Simulation summary

| crystal | symmetry | case | theory | remark | result |
|---|---|---|---|---|---|
| Zr5Te4 | I4/m | r2SCAN structure | HSE06 + Boltzmann transport with a constant relaxation time | the same calculation in r2SCAN missed its lab check on Hall coefficients for a constant mean free path; a component's sign depends on the scattering that is assumed | ordinary Hall coefficient for B ∥ a and ω$_{cτ}$ ≪ 1 at 295 K (R$_H$ < 0 for electrons) 1.58 ×10⁻¹⁰ m³/C; low-field ordinary Hall coefficient R$_H$ at 295 K for B ∥ c 9.67 ×10⁻¹⁰ m³/C; ordinary Hall effect (OHE) coefficient averaged over orientations at 295 K (weak field, negative for electrons) 4.28 ×10⁻¹⁰ m³/C |
| hexagonal Li$_2$CuAs | P6$_3$/mmc | r2SCAN structure | HSE06 + Boltzmann transport with a constant relaxation time | the same calculation in r2SCAN missed its lab check on Hall coefficients for a constant mean free path; so anisotropic that a polycrystal's value can lie far from the mean | ordinary Hall coefficient for B ∥ a and ω$_{cτ}$ ≪ 1 at 295 K (R$_H$ < 0 for electrons) -134 ×10⁻¹⁰ m³/C; low-field ordinary Hall coefficient R$_H$ at 295 K for B ∥ c -8.71 ×10⁻¹⁰ m³/C; ordinary Hall effect (OHE) coefficient averaged over orientations at 295 K (weak field, negative for electrons) -92.0 ×10⁻¹⁰ m³/C |
| tetragonal SrPd$_2$P$_2$ | I4/mmm | r2SCAN structure | r2SCAN with spin–orbit coupling + Boltzmann transport with a constant mean free path | the same calculation in r2SCAN missed its lab check; the mean Hall coefficient's sign depends on the scattering that is assumed | ordinary Hall coefficient for B ∥ a and ω$_{cτ}$ ≪ 1 at 295 K (R$_H$ < 0 for electrons) 0.196 ×10⁻¹⁰ m³/C; low-field ordinary Hall coefficient R$_H$ at 295 K for B ∥ c 0.204 ×10⁻¹⁰ m³/C; ordinary Hall effect (OHE) coefficient averaged over orientations at 295 K (weak field, negative for electrons) 0.198 ×10⁻¹⁰ m³/C |
| hexagonal Zr$_5$Sb$_4$ | P6$_3$/mcm | r2SCAN structure | LAK + Boltzmann transport with a constant mean free path | the same calculation in r2SCAN missed its lab check; the mean Hall coefficient's sign depends on the scattering that is assumed; so anisotropic that a polycrystal's value can lie far from the mean | ordinary Hall coefficient for B ∥ a and ω$_{cτ}$ ≪ 1 at 295 K (R$_H$ < 0 for electrons) -6.10 ×10⁻¹⁰ m³/C; low-field ordinary Hall coefficient R$_H$ at 295 K for B ∥ c 14.7 ×10⁻¹⁰ m³/C; ordinary Hall effect (OHE) coefficient averaged over orientations at 295 K (weak field, negative for electrons) 0.843 ×10⁻¹⁰ m³/C |
| orthorhombic Hf$_3$As$_2$ | Pnma | r2SCAN structure, axes b < c < a | r2SCAN with spin–orbit coupling + Boltzmann transport with a constant relaxation time | the same calculation in r2SCAN missed its lab check on Hall coefficients for a constant mean free path | ordinary Hall coefficient for B ∥ a and ω$_{cτ}$ ≪ 1 at 295 K (R$_H$ < 0 for electrons) -10.5 ×10⁻¹⁰ m³/C; weak-field ordinary Hall coefficient at 295 K with the magnetic field along the b axis -42.8 ×10⁻¹⁰ m³/C; low-field ordinary Hall coefficient R$_H$ at 295 K for B ∥ c -5.15 ×10⁻¹⁰ m³/C; ordinary Hall effect (OHE) coefficient averaged over orientations at 295 K (weak field, negative for electrons) -19.5 ×10⁻¹⁰ m³/C |
| La2Rh2In | P4/mbm | r2SCAN structure | r2SCAN with spin–orbit coupling + Boltzmann transport with a constant mean free path | the same calculation in r2SCAN missed its lab check | ordinary Hall coefficient for B ∥ a and ω$_{cτ}$ ≪ 1 at 295 K (R$_H$ < 0 for electrons) -2.69 ×10⁻¹⁰ m³/C; low-field ordinary Hall coefficient R$_H$ at 295 K for B ∥ c -7.27 ×10⁻¹⁰ m³/C; ordinary Hall effect (OHE) coefficient averaged over orientations at 295 K (weak field, negative for electrons) -4.22 ×10⁻¹⁰ m³/C |
| Zr3Rh5 | Cmcm | r2SCAN structure, axes b < c < a | r2SCAN + Boltzmann transport with a constant mean free path | this method missed its lab check; a component's sign depends on the scattering that is assumed; the bands' parts of the mean Hall coefficient nearly cancel, so unequal scattering could change even its sign | ordinary Hall coefficient for B ∥ a and ω$_{cτ}$ ≪ 1 at 295 K (R$_H$ < 0 for electrons) -0.058 ×10⁻¹⁰ m³/C; weak-field ordinary Hall coefficient at 295 K with the magnetic field along the b axis 0.318 ×10⁻¹⁰ m³/C; low-field ordinary Hall coefficient R$_H$ at 295 K for B ∥ c 0.689 ×10⁻¹⁰ m³/C; ordinary Hall effect (OHE) coefficient averaged over orientations at 295 K (weak field, negative for electrons) 0.316 ×10⁻¹⁰ m³/C |
| L10 PdHg | - | r2SCAN structure | r2SCAN with spin–orbit coupling + Boltzmann transport with a constant relaxation time | the same calculation in r2SCAN missed its lab check on Hall coefficients for a constant mean free path | ordinary Hall coefficient for B ∥ a and ω$_{cτ}$ ≪ 1 at 295 K (R$_H$ < 0 for electrons) -0.507 ×10⁻¹⁰ m³/C; low-field ordinary Hall coefficient R$_H$ at 295 K for B ∥ c 0.884 ×10⁻¹⁰ m³/C; ordinary Hall effect (OHE) coefficient averaged over orientations at 295 K (weak field, negative for electrons) -0.043 ×10⁻¹⁰ m³/C |
| D019 Mg$_{0.25}$Cd$_{0.75}$ | P6$_3$/mmc | r2SCAN structure | r2SCAN + Boltzmann transport with a constant mean free path | this method missed its lab check; the bands' parts of the mean Hall coefficient nearly cancel, so unequal scattering could change even its sign | ordinary Hall coefficient for B ∥ a and ω$_{cτ}$ ≪ 1 at 295 K (R$_H$ < 0 for electrons) 1.49 ×10⁻¹⁰ m³/C; low-field ordinary Hall coefficient R$_H$ at 295 K for B ∥ c 1.00 ×10⁻¹⁰ m³/C; ordinary Hall effect (OHE) coefficient averaged over orientations at 295 K (weak field, negative for electrons) 1.33 ×10⁻¹⁰ m³/C |
| orthorhombic K$_2$Cu$_5$Te$_5$ | Cmcm | r2SCAN structure, axes a < b < c | r2SCAN + Boltzmann transport with a constant mean free path | this method missed its lab check; without dispersion, so weakly bound layers or chains may lie too far apart; a component's sign depends on the scattering that is assumed; may not be converged; so anisotropic that a polycrystal's value can lie far from the mean; numerically unsure, as it hardly conducts in one direction | ordinary Hall coefficient for B ∥ a and ω$_{cτ}$ ≪ 1 at 295 K (R$_H$ < 0 for electrons) -503 ×10⁻¹⁰ m³/C; weak-field ordinary Hall coefficient at 295 K with the magnetic field along the b axis 23.9 ×10⁻¹⁰ m³/C; low-field ordinary Hall coefficient R$_H$ at 295 K for B ∥ c 0.701 ×10⁻¹⁰ m³/C; ordinary Hall effect (OHE) coefficient averaged over orientations at 295 K (weak field, negative for electrons) -159 ×10⁻¹⁰ m³/C |
| hexagonal HfRuGe | P-62m | r2SCAN structure | r2SCAN + Boltzmann transport with a constant mean free path | this method missed its lab check; a component's sign depends on the scattering that is assumed; so anisotropic that a polycrystal's value can lie far from the mean | ordinary Hall coefficient for B ∥ a and ω$_{cτ}$ ≪ 1 at 295 K (R$_H$ < 0 for electrons) -2.50 ×10⁻¹⁰ m³/C; low-field ordinary Hall coefficient R$_H$ at 295 K for B ∥ c -21.6 ×10⁻¹⁰ m³/C; ordinary Hall effect (OHE) coefficient averaged over orientations at 295 K (weak field, negative for electrons) -8.88 ×10⁻¹⁰ m³/C |
| cubic Li$_2$AgIn | F-43m | r2SCAN structure | r2SCAN + Boltzmann transport with a constant mean free path | this method missed its lab check | weak-field ordinary Hall coefficient at 295 K 0.664 ×10⁻¹⁰ m³/C |
| cubic ZrOs | Pm-3m | - | PBEsol + Boltzmann transport with electron-phonon scattering | the same calculation in r2SCAN missed its lab check on Hall coefficients for a constant mean free path | weak-field ordinary Hall coefficient at 295 K 9.87 ×10⁻¹⁰ m³/C; Hall mobility limited by electron-phonon scattering at T = 295 K 250 cm²/(V s) |
| MoZn7 | Fm-3m | r2SCAN structure | PBEsol + Boltzmann transport with a constant mean free path | the same calculation in r2SCAN missed its lab check | weak-field ordinary Hall coefficient at 295 K -2.63 ×10⁻¹⁰ m³/C |
| Rh2Si | Pnma | r2SCAN structure, axes b < a < c | PBEsol + Boltzmann transport with a constant relaxation time | the same calculation in r2SCAN missed its lab check on Hall coefficients for a constant mean free path | ordinary Hall coefficient for B ∥ a and ω$_{cτ}$ ≪ 1 at 295 K (R$_H$ < 0 for electrons) 0.815 ×10⁻¹⁰ m³/C; weak-field ordinary Hall coefficient at 295 K with the magnetic field along the b axis -2.50 ×10⁻¹⁰ m³/C; low-field ordinary Hall coefficient R$_H$ at 295 K for B ∥ c -2.96 ×10⁻¹⁰ m³/C; ordinary Hall effect (OHE) coefficient averaged over orientations at 295 K (weak field, negative for electrons) -1.55 ×10⁻¹⁰ m³/C |
| tetragonal RuAl$_2$ | I4/mmm | - | RPBE + Boltzmann transport with electron-phonon scattering | the same calculation in r2SCAN missed its lab check on Hall coefficients for a constant mean free path; it has a gap, or nearly one, in some functional, so may be no metal | ordinary Hall coefficient for B ∥ a and ω$_{cτ}$ ≪ 1 at 295 K (R$_H$ < 0 for electrons) 367 ×10⁻¹⁰ m³/C; low-field ordinary Hall coefficient R$_H$ at 295 K for B ∥ c 312 ×10⁻¹⁰ m³/C; ordinary Hall effect (OHE) coefficient averaged over orientations at 295 K (weak field, negative for electrons) 349 ×10⁻¹⁰ m³/C; lattice-scattering-limited Hall mobility at 295 K based on averages over directions 770 cm²/(V s) |
| ScCd7 | Cmcm | r2SCAN structure, axes a < c < b | HSE06 + Boltzmann transport with a constant mean free path | the same calculation in r2SCAN missed its lab check; the mean Hall coefficient's sign depends on the scattering that is assumed | ordinary Hall coefficient for B ∥ a and ω$_{cτ}$ ≪ 1 at 295 K (R$_H$ < 0 for electrons) 0.802 ×10⁻¹⁰ m³/C; weak-field ordinary Hall coefficient at 295 K with the magnetic field along the b axis -0.098 ×10⁻¹⁰ m³/C; low-field ordinary Hall coefficient R$_H$ at 295 K for B ∥ c 1.06 ×10⁻¹⁰ m³/C; ordinary Hall effect (OHE) coefficient averaged over orientations at 295 K (weak field, negative for electrons) 0.587 ×10⁻¹⁰ m³/C |
| hexagonal LuPtSn | P-62m | r2SCAN structure | r2SCAN + Boltzmann transport with a constant mean free path | this method missed its lab check; so anisotropic that a polycrystal's value can lie far from the mean | ordinary Hall coefficient for B ∥ a and ω$_{cτ}$ ≪ 1 at 295 K (R$_H$ < 0 for electrons) 3.48 ×10⁻¹⁰ m³/C; low-field ordinary Hall coefficient R$_H$ at 295 K for B ∥ c 28.1 ×10⁻¹⁰ m³/C; ordinary Hall effect (OHE) coefficient averaged over orientations at 295 K (weak field, negative for electrons) 11.7 ×10⁻¹⁰ m³/C |
| trigonal Pd$_{13}$Tl$_9$ | P-3m1 | r2SCAN structure | HSE06 + Boltzmann transport with a constant mean free path | the same calculation in r2SCAN missed its lab check; a component's sign depends on the scattering that is assumed | ordinary Hall coefficient for B ∥ a and ω$_{cτ}$ ≪ 1 at 295 K (R$_H$ < 0 for electrons) -5.45 ×10⁻¹⁰ m³/C; low-field ordinary Hall coefficient R$_H$ at 295 K for B ∥ c 1.07 ×10⁻¹⁰ m³/C; ordinary Hall effect (OHE) coefficient averaged over orientations at 295 K (weak field, negative for electrons) -3.28 ×10⁻¹⁰ m³/C |
| orthorhombic La$_2$Zn$_3$Ge$_6$ | Cmcm | r2SCAN structure, axes c < a < b | PBEsol + Boltzmann transport with a constant mean free path | the same calculation in r2SCAN missed its lab check; so anisotropic that a polycrystal's value can lie far from the mean | ordinary Hall coefficient for B ∥ a and ω$_{cτ}$ ≪ 1 at 295 K (R$_H$ < 0 for electrons) -12.1 ×10⁻¹⁰ m³/C; weak-field ordinary Hall coefficient at 295 K with the magnetic field along the b axis 6.65 ×10⁻¹⁰ m³/C; low-field ordinary Hall coefficient R$_H$ at 295 K for B ∥ c -25.2 ×10⁻¹⁰ m³/C; ordinary Hall effect (OHE) coefficient averaged over orientations at 295 K (weak field, negative for electrons) -10.2 ×10⁻¹⁰ m³/C |
| Ir2ZnB2 | I4/mmm | r2SCAN structure | r2SCAN with spin–orbit coupling + Boltzmann transport with a constant relaxation time | the same calculation in r2SCAN missed its lab check on Hall coefficients for a constant mean free path; so anisotropic that a polycrystal's value can lie far from the mean | ordinary Hall coefficient for B ∥ a and ω$_{cτ}$ ≪ 1 at 295 K (R$_H$ < 0 for electrons) 48.9 ×10⁻¹⁰ m³/C; low-field ordinary Hall coefficient R$_H$ at 295 K for B ∥ c 2.14 ×10⁻¹⁰ m³/C; ordinary Hall effect (OHE) coefficient averaged over orientations at 295 K (weak field, negative for electrons) 33.3 ×10⁻¹⁰ m³/C |
| orthorhombic MoP$_2$ | Cmc2$_1$ | r2SCAN structure, axes a < c < b | r2SCAN + Boltzmann transport with a constant relaxation time | this method missed its lab check on Hall coefficients for a constant mean free path; a component's sign depends on the scattering that is assumed; so anisotropic that a polycrystal's value can lie far from the mean | ordinary Hall coefficient for B ∥ a and ω$_{cτ}$ ≪ 1 at 295 K (R$_H$ < 0 for electrons) -29.7 ×10⁻¹⁰ m³/C; weak-field ordinary Hall coefficient at 295 K with the magnetic field along the b axis -8.03 ×10⁻¹⁰ m³/C; low-field ordinary Hall coefficient R$_H$ at 295 K for B ∥ c -29.6 ×10⁻¹⁰ m³/C; ordinary Hall effect (OHE) coefficient averaged over orientations at 295 K (weak field, negative for electrons) -22.4 ×10⁻¹⁰ m³/C |
| fcc Au | - | r2SCAN structure | LAK + Boltzmann transport with a constant mean free path | the same calculation in r2SCAN missed its lab check | weak-field ordinary Hall coefficient at 295 K -0.742 ×10⁻¹⁰ m³/C |
| orthorhombic Sc$_3$P$_2$ | Pnma | r2SCAN structure, axes b < a < c | LAK + Boltzmann transport with a constant mean free path | the same calculation in r2SCAN missed its lab check; the mean Hall coefficient's sign depends on the scattering that is assumed; so anisotropic that a polycrystal's value can lie far from the mean | ordinary Hall coefficient for B ∥ a and ω$_{cτ}$ ≪ 1 at 295 K (R$_H$ < 0 for electrons) -3.23 ×10⁻¹⁰ m³/C; weak-field ordinary Hall coefficient at 295 K with the magnetic field along the b axis -3.31 ×10⁻¹⁰ m³/C; low-field ordinary Hall coefficient R$_H$ at 295 K for B ∥ c -3.49 ×10⁻¹⁰ m³/C; ordinary Hall effect (OHE) coefficient averaged over orientations at 295 K (weak field, negative for electrons) -3.35 ×10⁻¹⁰ m³/C |